DFT results

Within r2SCAN, a Zn atom (bonded to 4 O; to 3 O without the defect; 2.74 Å from the defect) at an O vacancy holding one H (charge +1; as H on metal; the missing O was bonded to 4 Zn; nearest metals Zn at 1.7 Å, Zn at 2.1 Å, Zn at 2.7 Å, Zn at 2.7 Å and Ga at 3.2 Å) in amorphous gallium-zinc oxide (1:5 Ga:Zn) (remark: not checked against measurements; a learned potential made the glass; without the cell's charged background, about 0.2 eV higher per unit of positive charge; with the core hole its sign may differ) is found to have a Zn 1s binding energy shift without final-state effects, relative to the Zn average in the defect-free film of 0.33 eV and a defect-induced initial-state shift in the Zn 1s binding energy of the same atom of -0.22 eV. Within CCSD(T)//PBE0-D3(BJ), the gas-phase reaction Ti(CH2Ph)(NMe2)3 → Ti(NMe2)3 + CH2Ph is found to have a DH_298 (bond dissociation enthalpy) of 258.4 kJ/mol.